According to mBEEF, the (100) surface of GaAlNAs [Pmn21] (3.5 Å film) (remark: doubtful: it includes the strain energy of another functional's geometry) has a surface energy of 0.51 J/m2. At the r²SCAN level, a neutral vacancy on the Sn sublattice (9-fold site) in Ta4Ni5Sn5 [I-4] (28-atom cell, from the pure elements) shows a formation energy of 4.80 eV. According to HSE06, the (100) face of Pd2In3 [P4/mbm] (3.6 Å film) has a computed band gap of 0.00 eV. According to r²SCAN, substitutional Hg on the Ga site in chalcopyrite AgGaTe2 (1 in 8) has a lattice constant a of 6.334 Å, a lattice constant c of 12.36 Å, a mean distance from the doped site to its 4 nearest neighbours of 2.811 Å and a change in volume per atom of 0.927 %. At the GGA-PBEsol level, BaMgAuAg [R3m] shows an elastic Debye temperature of 184.1 K. At the MACE-MPA-0 (machine-learned potential) level, Ta2NiSi2 [C2/m] shows a bulk modulus of 233 GPa. According to r²SCAN, substitutional Ru on the Fe site in FeIr2Pt [I-4m2] (1 in 8) has a substitution energy of 0.68 eV. According to HSE06, Sr2Au2Ge3 [Cmcm] has a density of states within about 0.4 eV of the Fermi level of 0.263 states/eV per atom.